Computed values

crystal, symmetry, functional, intrinsic coercive field [MV/cm]
caesium lead fluoride, R3c, a switching path (energies and Berry phases in r²SCAN), 26.0
CsLaSnSe4, P21, a switching path (energies and Berry phases in r²SCAN+rVV10), 8.3
α-chromium(III) oxyhydroxide, R3m, a switching path (energies and Berry phases in r²SCAN+rVV10), 4.4
calcium bromide chloride, Pca21, a switching path (energies and Berry phases in r²SCAN), 11.3
KNaCa2Cl6, R3, a switching path (energies and Berry phases in r²SCAN), 11.9
PbHg2I6, P1, a switching path (energies and Berry phases in r²SCAN+rVV10), 3.7
BaSrNb2O7, Cmc21, a switching path (energies and Berry phases in r²SCAN), 3.2
CdSnF4, Pc, a switching path (energies and Berry phases in r²SCAN+rVV10), 246.1
Cs2Ni(NO3)4, P-1, a symmetry test for polarity (on r²SCAN+U's structure), 0.0
Sr2NbSbO6, R3, a switching path (energies and Berry phases in r²SCAN), 11.2
NaNbMoO6, R3, a switching path (energies and Berry phases in r²SCAN), 7.5
DyBiO3, R3c, a switching path (energies and Berry phases in r²SCAN), 19.2
NaTi2SbO6, R3, a switching path (energies and Berry phases in r²SCAN), 17.9
SnGeP2Se6, P1, a switching path (energies and Berry phases in r²SCAN+rVV10), 17.5
MoO3·H2O, Cmc21, a switching path (energies and Berry phases in r²SCAN+D4), 8.8
Swarts reagent, Aea2, a switching path (energies and Berry phases in r²SCAN), 19.2
BiBr2F, Immm, a switching path, 0.0
PbSb2Te4, R-3m, a symmetry test for polarity (on r²SCAN+rVV10's structure), 0.0
NaOH·H2O, Pc, a switching path, 14.7
LiNbO3-type gallium iron oxide, -, a switching path (energies and Berry phases in r²SCAN), 26.3
tungstia, Amm2, a switching path (energies and Berry phases in r²SCAN), 7.5
NaLi2NbSe4, P-1, a symmetry test for polarity (on r²SCAN+rVV10's structure), 0.0
Al4CrO5(OH)5, P21/m, a symmetry test for polarity (on r²SCAN+rVV10's structure), 0.0
LiBiSe2, Fdd2, a switching path (energies and Berry phases in r²SCAN+D4), 0.2
Li3CuBr3Cl, P3m1, a switching path (energies and Berry phases in r²SCAN), 21.5
BiAsF6, R3, a switching path, 29.1